First-principles data

Compound	Space group	Method	Result
Li2Tl2SiO4	C2	r2SCAN	density 6.12 g/cm³; cohesive energy 4.55 eV/atom
L12 Pt3Pb	-	r2SCAN	density 19.19 g/cm³; energy above competing phases 36 meV/atom; cohesive energy 5.08 eV/atom; states at Fermi level 0.29 per eV per atom
NaAuTe	Pmma	r2SCAN+rVV10	density 6.85 g/cm³; energy above competing phases 58 meV/atom; cohesive energy 3.01 eV/atom
CsScO2	P6_3/mmc	r2SCAN	density 5.40 g/cm³; energy above competing phases 118 meV/atom; cohesive energy 5.40 eV/atom